Computed values

CoSi2 [Fm-3m, cubic], (111) cleavage through a layer of substitutional N on Si sites, C1 fluorite type, N density 2.05 nm⁻² (1/4 planar primitive cells), cell kept neutral, split between atomic planes 1.53 Å apart, Si as the outermost layer on each side by r²SCAN (remark: not checked against measurements; r2SCAN probably overstates the clean faces' magnetism) -> change in the relaxed work of separation per N atom (its segregation energy from the crystal to the new surface, negative if it embrittles) -1.89 eV, relative change in the relaxed work of separation (from the pure crystal's) -18.4 %, relaxed work of separation (both faces together) 2.74 J/m²
a-Al2O3 on a-In3GaZn2O8, Ga atom (bonded to 5 O at 1.85 to 2.14 Å; 3.0 Å from the defect's centre; 6.2 Å into the amorphous In3GaZn2O8 from the interface) at an O vacancy (charge +2; 6.8 Å into the amorphous In3GaZn2O8 from the interface) in a stack by r2SCAN ΔSCF on HSE06 geometries (remark: atoms' shifts narrowly missed their lab check; one small model of the interface; includes a wider rearrangement of the stack; an unsure alignment) -> core-level Ga 2p binding-energy shift (relative to the mean line inside the amorphous In3GaZn2O8 without the defect) 0.18 eV